Simulation summary

ωB97M-V//ωB97X-D3(BJ) run on Ta(CF₃)F₄⁺ → F⁺ + Ta(CF₃)F₃ in the gas phase (remark: not checked against measurements) finished: dissociation energy at 0 K = 13.50 eV
ωB97M-V//ωB97X-D3(BJ) run on the gas-phase dissociation WCp⁻ → W + Cp⁻ (remark: not checked against measurements; a ground state's spin is unsure) finished: dissociation energy at 0 K = 2.39 eV
ωB97M-V//ωB97X-D3(BJ) run on gas-phase dissociation c-Si5H10⁻ → H9Si5 (SMILES [SiH]1[SiH2][SiH2][SiH2][SiH2]1) + H⁻, parent molecule: cyclopentasilane (remark: not checked against measurements) finished: dissociation energy at 0 K = 3.16 eV
ωB97M-V//ωB97X-D3(BJ) run on the gas-phase dissociation BrF5⁻ → BrF4 + F⁻ (remark: not checked against measurements) finished: dissociation energy at 0 K = 2.78 eV